{"formula": "Na2AlScSe4", "sg": "#10", "xc": "DFT (r2SCAN)", "volume [Å³/atom]": 22.0}
{"formula": "AgTeF6", "sg": "#225", "xc": "DFT (r2SCAN)", "volume [Å³/atom]": 19.7}
{"formula": "Sn3GeTe4", "sg": "P4/mmm", "xc": "DFT (r2SCAN)", "volume [Å³/atom]": 30.9}
{"formula": "La2FeRhGe4", "sg": "#6", "xc": "DFT (r2SCAN)", "volume [Å³/atom]": 19.9}